Simulation summary

crystal & space group & system & theory & remark & net spin on the atom (in its Voronoi cell) [electrons] \\
\hline
diamond cubic Si & Fd-3m & interstitial N next to interstitial O, charge 0, spin 1/2, about Cs symmetry, nucleus: Si with 4 Si at 2.34 to 2.36 Å, 3.78 Å from the atom with the most spin, mean of 2 alike & PBEsol on HSE06 geometries & this charge is never the stable one & 0.030 \\